When AlPd2SbTi2 (I-42d) is calculated with r²SCAN, the energy of formation is -0.66 eV/atom.